compound & space group & system & functional & N(E) within ~0.4 eV of E$_F$ [states/eV per atom] & spin polarisation near the Fermi level [%] & largest atomic spin magnetic moment [μ_B] \\
\hline
monoclinic Au$_2$Co$_2$TeO$_6$ & No. 12 & (010) biaxial strain, ε = +4.5% & OFR2 & 0.169 & -39.38 & 2.595 \\
trigonal CoPd$_3$Ge$_2$ & No. 156 & - & DFT (PBEsol) & 0.572 & -17.26 & 0.988 \\